With PBEsol, we obtain for Mo$_{4}$SnV (Cmmm, No. 65) (at 6 GPa) a density of states N(E) averaged over approximately E$_{F}$ ± 0.2 eV of 0.979 states/eV per atom.
Calculations on Ba$_{4}$CoCuSi$_{6}$ (Fmm2, No. 42) with PBEsol yield an atomic volume of 24.0 Å3/atom.